{"compound": "α-quartz GeO2", "space_group": "P3_121", "system": "vacancy–aluminum complex (Va_{O}–Al_{Ge}), charge 0, spin 1/2, about C1 symmetry, nucleus: Ge with 3 O at 1.76 to 1.78 Å, with the most spin", "method": "DD-PBE0 on HSE06 geometries", "quadrupole coupling eQVzz/h of ⁷³Ge [MHz]": -10.0, "net spin on the atom (in its Voronoi cell) [electrons]": 0.632}
{"compound": "wurtzite AlN", "space_group": "P63mc", "system": "Ge on Al's site next to a vacancy of N, charge -3, spin 1/2, about Cs symmetry, nucleus: Ge with 3 Al at 2.34 to 2.37 Å, part of the defect and with the most spin", "method": "DD-PBE0 on HSE06 geometries", "quadrupole coupling eQVzz/h of ⁷³Ge [MHz]": -107, "net spin on the atom (in its Voronoi cell) [electrons]": 0.382}
{"compound": "diamond (C)", "system": "magnesium–germanium complex (Mg_{C}–Ge_{C}), charge +1, spin 1/2, about Cs symmetry, nucleus: Ge with 4 C at 1.85 to 2.35 Å and 1 Mg at 2.25 Å, part of the defect, 2.45 Å from the atom with the most spin", "method": "r²SCAN on HSE06 geometries", "quadrupole coupling eQVzz/h of ⁷³Ge [MHz]": -57.0, "net spin on the atom (in its Voronoi cell) [electrons]": -0.010}
{"compound": "alpha-Al2O3", "space_group": "R-3c", "system": "Ge on Al's site next to Si on Al's site, charge +1, spin 1/2, about C1 symmetry, nucleus: Ge with 5 O at 1.87 to 2.14 Å, part of the defect and with the most spin", "method": "PBEsol on HSE06 geometries", "remark": "this charge is never the stable one", "quadrupole coupling eQVzz/h of ⁷³Ge [MHz]": -17.5, "net spin on the atom (in its Voronoi cell) [electrons]": 0.369}